Simulation summary

[transition-state theory on rev-vdW-DF2//r²SCAN+rVV10] clean (111) facet of Cu, reaction [C6H6N]* + Ir(MeCp)(chd) → MeCp* + [C6H6N]Ir(chd) (Ir(MeCp)(chd) = (1,3-cyclohexadiene)(methylcyclopentadienyl)iridium) at a full inhibitor layer of aniline (bound by aniline → C6H6N* + ½ H2; 5.4 per nm²), less one molecule per cell,, A = 1.48 nm², P = 10 Pa (remark: not checked against measurements; with estimated vibrations): −kB d ln k_des/d(1/T) of the gaseous product at 250 °C = 1.19 eV, decadic logarithm of the rate constant for release of the gaseous product from the surface in s⁻¹ at 250 °C = 5.4
[transition-state theory on rev-vdW-DF2//r²SCAN+rVV10] a-HfO2 (6.7 OH/nm²), reaction O-H* + HfCl4 → O-HfCl3* + HCl at a full inhibitor layer of pinacolborane (bound by HBpin + H* → BC6H12O2* + H2; 3.3 per nm²), less one molecule per cell,, A = 1.19 nm², P = 10 Pa (remark: not checked against measurements; one patch of a glass that a learned potential made; the rate leaves out the wait in a deeper state, so may be far too fast; with estimated vibrations): −kB d ln k_des/d(1/T) of the gaseous product at 250 °C = 0.18 eV, decadic logarithm of the rate constant for release of the gaseous product from the surface in s⁻¹ at 250 °C = 12.5
[transition-state theory on optB88-vdW//r²SCAN+rVV10] (0001)-oriented 4H-SiC whose topmost Si atoms each carry one chemisorbed H, reaction Ru(PhEt)(Et-chd) → Ru(PhEt)* + Et-chd (Ru(PhEt)(Et-chd) = (1-ethyl-1,4-cyclohexadiene)(ethylbenzene)ruthenium), A = 0.98 nm², P = 10 Pa (remark: not checked against measurements; on the hexagonally stacked one of this polytype's two terraces): −kB d ln k_des/d(1/T) of the gaseous product at 250 °C = 0.55 eV, decadic logarithm of the rate constant for release of the gaseous product from the surface in s⁻¹ at 250 °C = 11.3
[transition-state theory on r²SCAN+rVV10] methylated amorphous SiO2 (a model of SiOCH), with 2.8 Si-CH3 and 1.4 OH per nm², reaction O-H* + Co(iPr-amd)2 → O-Co(iPr-amd)* + HiPr-amd (Co(iPr-amd)2 = bis(N,N'-diisopropylacetamidinato)cobalt) at a full inhibitor layer of (dimethylamino)trimethylsilane (bound by SiMe3(NMe2) + H* → SiC3H9* + C2H7N; 0.7 per nm²), 1.45 nm² cell, gas at 10 Pa (remark: not checked against measurements; its electronic state is in doubt; one patch of a glass that a learned potential made; the slab may have a lower form; with estimated vibrations): −kB d ln k_des/d(1/T) of the gaseous product at 250 °C = 0.92 eV, log10 of the pre-exponential factor for product desorption in s⁻¹ at 250 °C = 19.5, decadic logarithm of the rate constant for release of the gaseous product from the surface in s⁻¹ at 250 °C = 10.7
[transition-state theory on rev-vdW-DF2//r²SCAN+rVV10] GaN(0001) with three OH and one H2O per four surface Ga atoms, reaction O-H* + HfCl4 → O-HfCl3* + HCl, A = 1.05 nm², P = 10 Pa (remark: not checked against measurements; other bonds change too; the polar slab has an unscreened field; the slab has a lower form): −kB d ln k_des/d(1/T) of the gaseous product at 250 °C = 0.26 eV, decadic logarithm of the rate constant for release of the gaseous product from the surface in s⁻¹ at 250 °C = 11.9
[transition-state theory on rev-vdW-DF2//r²SCAN+rVV10] Mo native oxide, modeled as a-MoO3 with 4.1 OH/nm², reaction O-H* + Ru(EtCp)2 → O-Ru(EtCp)* + EtCpH (Ru(EtCp)2 = bis(ethylcyclopentadienyl)ruthenium) at a full inhibitor layer of (dimethylamino)trimethylsilane (bound by SiMe3(NMe2) + H* → SiC3H9* + C2H7N; 2.7 per nm²), less one molecule per cell,, A = 1.46 nm², P = 10 Pa (remark: not checked against measurements; one patch of a glass that a learned potential made; with estimated vibrations): −kB d ln k_des/d(1/T) of the gaseous product at 250 °C = 1.33 eV, decadic logarithm of the rate constant for release of the gaseous product from the surface in s⁻¹ at 250 °C = 5.8
[transition-state theory on ωB97M-V//r²SCAN+rVV10] amorphous Si3N4 with 4.3 × 10¹⁴ F/cm² and 4.3 × 10¹⁴ NH/cm², reaction N-H* + Hf(MeCp)2Me(OMe) → N-Hf(MeCp)2Me* + MeOH (Hf(MeCp)2Me(OMe) = methoxo(methyl)bis(methylcyclopentadienyl)hafnium), A = 1.16 nm², P = 10 Pa (remark: not checked against measurements; its edge-sharing tetrahedra may be unusually reactive; one patch of a glass that a learned potential made; the slab has a lower form; with estimated vibrations): −kB d ln k_des/d(1/T) of the gaseous product at 250 °C = 0.54 eV, decadic logarithm of the rate constant for release of the gaseous product from the surface in s⁻¹ at 250 °C = 11.0
[transition-state theory on rev-vdW-DF2//r²SCAN+rVV10] H–Si(110) (every top-layer Si singly H-terminated), reaction Si-H* + Hf(MeCp)2Me(OMe) → Si-Hf(MeCp)2(OMe)* + CH4 (Hf(MeCp)2Me(OMe) = methoxo(methyl)bis(methylcyclopentadienyl)hafnium), A = 1.25 nm², P = 10 Pa (remark: not checked against measurements): −kB d ln k_des/d(1/T) of the gaseous product at 250 °C = 0.06 eV, decadic logarithm of the rate constant for release of the gaseous product from the surface in s⁻¹ at 250 °C = 12.6
[transition-state theory on r²SCAN+rVV10] AlN(0001), with NH2 on three in four of the top Al atoms and NH3 on the rest, carrying the product of N-H* + Ru(acac)2(CO)2 → N-Ru(acac)(CO)2* + Hacac, reaction Ru(acac)(CO)2* + H2 → RuH(CO)2* + Hacac, A = 1.00 nm², P = 10 Pa (remark: not checked against measurements; the polar slab has an unscreened field; the precursor's own reaction is doubtful): −kB d ln k_des/d(1/T) of the gaseous product at 250 °C = 0.75 eV, log10 of the pre-exponential factor for product desorption in s⁻¹ at 250 °C = 16.8, decadic logarithm of the rate constant for release of the gaseous product from the surface in s⁻¹ at 250 °C = 9.6
[transition-state theory on optB88-vdW//r²SCAN+rVV10] O-precovered Mo(110) (θ = 0.5 ML, threefold hollows, 2×1 structure), reaction [C4H9S]* + MoCl5 → Cl* + [C4H9S]MoCl4 at a full inhibitor layer of butanethiol (bound by BuSH → C4H9S* + ½ H2; 5.0 per nm²), A = 1.82 nm², P = 10 Pa (remark: not checked against measurements; each molecule is taken to wait as the bound ion; the separated products may be too high; with estimated vibrations): −kB d ln k_des/d(1/T) of the gaseous product at 400 °C = 1.51 eV, decadic logarithm of the rate constant for release of the gaseous product from the surface in s⁻¹ at 400 °C = 8.2
[transition-state theory on rev-vdW-DF2//r²SCAN+rVV10] disordered RuO2 adlayer on Ru(0001) with surface OH coverage of 3.8 per nm² (model of native RuOx on Ru), reaction C2H3O2* → CH3* + CO2 at a full inhibitor layer of acetic acid (bound by AcOH + OH* → C2H3O2* + H2O; 3.8 per nm²), in-plane cell area 1.57 nm² (remark: r2SCAN+rVV10 missed its lab check on layers' densities and losses; its electronic state is in doubt; one patch of a glass that a learned potential made): −kB d ln k_des/d(1/T) of the gaseous product at 250 °C = 0.44 eV, decadic logarithm of the rate constant for release of the gaseous product from the surface in s⁻¹ at 250 °C = 11.1
[transition-state theory on HSE06-D3(BJ)//r²SCAN+rVV10] amorphous Ta2O5 with 4.7 OH per nm², reaction [C2H5O]* + MoCl5 → Cl* + [C2H5O]MoCl4 at a full inhibitor layer of ethanol (bound by EtOH + OH* → C2H5O* + H2O; 4.7 per nm²), less one molecule per cell,, 1.27 nm² cell, gas at 10 Pa (remark: not checked against measurements; in the adsorbed product the ligand only bridges to the surface; one patch of a glass that a learned potential made; the separated products may be too high; the slab has a lower form; with estimated vibrations): −kB d ln k_des/d(1/T) of the gaseous product at 400 °C = 0.97 eV, decadic logarithm of the rate constant for release of the gaseous product from the surface in s⁻¹ at 400 °C = 10.6
[transition-state theory on optB88-vdW//r²SCAN+rVV10] hydroxylated hexagonal La2O3(0001), with 10.0 OH per nm², reaction C6H6N* + H* → aniline at a full inhibitor layer of aniline (bound by aniline + OH* → C6H6N* + H2O; 3.3 per nm²), 1.20 nm² cell (remark: r2SCAN+rVV10 missed its lab check on layers' densities and losses; other bonds change too; the slab has a lower form; the surface has many forms, and lower ones may exist): −kB d ln k_des/d(1/T) of the gaseous product at 250 °C = 0.97 eV, decadic logarithm of the rate constant for release of the gaseous product from the surface in s⁻¹ at 250 °C = 8.6
[transition-state theory on HSE06-D3(BJ)//r²SCAN+rVV10] amorphous Al2O3 with 7.2 OH per nm², reaction O-H* + SiMe2(C2H4CF3)(NMe2) → O-SiMe2(C2H4CF3)* + HNMe2 (SiMe2(C2H4CF3)(NMe2) = (dimethylamino)dimethyl(3,3,3-trifluoropropyl)silane), 1.11 nm² cell, gas at 10 Pa (remark: not checked against measurements; one patch of a glass that a learned potential made; the slab has a lower form): −kB d ln k_des/d(1/T) of the gaseous product at 250 °C = 0.72 eV, decadic logarithm of the rate constant for release of the gaseous product from the surface in s⁻¹ at 250 °C = 10.2
[transition-state theory on optB88-vdW//r²SCAN+rVV10] hydroxylated monoclinic ZrO2(-111), with 4.5 bridging OH per nm², carrying the product of O-H* + MoOF4 → O-MoOF3* + HF, reaction MoOF3* + H2 → MoHOF2* + HF, A = 1.33 nm², P = 10 Pa (remark: not checked against measurements): −kB d ln k_des/d(1/T) of the gaseous product at 250 °C = 0.35 eV, decadic logarithm of the rate constant for release of the gaseous product from the surface in s⁻¹ at 250 °C = 11.9
[transition-state theory on optB88-vdW//r²SCAN+rVV10] a-TiO2 (4.1 OH nm⁻²) bearing O-Mo(CO)3(cht·H)* from O-H* + Mo(cht)(CO)3 → O-Mo(CO)3(cht·H)*, reaction Mo(CO)3(cht·H)* + H2 → Mo(CO)2(cht·H)(H2)* + CO, A = 1.46 nm², P = 10 Pa (remark: not checked against measurements; one patch of a glass that a learned potential made): −kB d ln k_des/d(1/T) of the gaseous product at 250 °C = 0.28 eV, decadic logarithm of the rate constant for release of the gaseous product from the surface in s⁻¹ at 250 °C = 12.7
[transition-state theory on rev-vdW-DF2//r²SCAN+rVV10] clean TiN(100), reaction CHO2* + H2 → HCOOH + H* at a full inhibitor layer of HCOOH (bound by HCOOH → CHO2* + ½ H2; 5.6 per nm²), A = 1.78 nm², P = 10 Pa (remark: r2SCAN+rVV10 missed its lab check on layers' densities and losses): −kB d ln k_des/d(1/T) of the gaseous product at 250 °C = 0.94 eV, decadic logarithm of the rate constant for release of the gaseous product from the surface in s⁻¹ at 250 °C = 8.0
[transition-state theory on rev-vdW-DF2//r²SCAN+rVV10] bare Ru(0001), reaction [C6H6O3P]* + Ru(tmm)(CO)3 → [C6H6O3P]Ru(tmm)(CO)2* + CO (Ru(tmm)(CO)3 = tricarbonyl(trimethylenemethane)ruthenium) at a full inhibitor layer of phenylphosphonic acid (bound by PhPO3H2 → PC6H6O3* + ½ H2; 1.9 per nm²), 1.57 nm² cell, gas at 10 Pa (remark: not checked against measurements; with estimated vibrations): −kB d ln k_des/d(1/T) of the gaseous product at 250 °C = 0.40 eV, decadic logarithm of the rate constant for release of the gaseous product from the surface in s⁻¹ at 250 °C = 10.7